Simulation summary

Formula & Space group & System & Functional & Work function [eV] \\
\hline
MoCo3(100) slab & Pmmn, #59 & 8.0 Å thin film & GGA-PBEsol & 5.10 \\
Ca3Ga2Ge2(010) slab & Immm, #71 & 8.9 Å thin film & HSE & 3.49 \\
Y2RhZn6(11-20) slab & P-3m1, #164 & 5.6 Å thin film & GGA-PBEsol & 4.11 \\
LaCu3P2(100) slab & C2/m, #12 & 6.6 Å thin film & GGA-PBEsol & 3.36 \\